Ga1 Li2 Mg1 (Fm-3m) by LAK → E_form -0.20 eV per atom